compound & symmetry & functional & remark & ΔE$_{mix}$ vs. I$\bar{4}$2d AgInSe$_2$ and I$\bar{4}$2d AgInS$_2$ [meV per atom] \\
\hline
orthorhombic AgInSeS & I2$_1$2$_1$2$_1$ & LDA & doubtful: it includes the strain energy of another functional's geometry & 2.834 \\